Calculated properties

| Compound | Symmetry | Method | Volume [Å³ per atom] |
|---|---|---|---|
| C$_4$H$_4$TlI$_3$N$_2$ | P$\bar{1}$, triclinic | r2SCAN+D3(BJ) | 20.7 |